Task: estimate the ωB97X-D3(BJ) result for the insertion channel of the gas-phase SiF₂ + HfF₄ reaction leading to Hf(SiF₃)F₃ (remark: a species has a lower isomer).
Answer: Hf Hirshfeld charge (product) 0.94 e and Si Hirshfeld charge (product) 0.40 e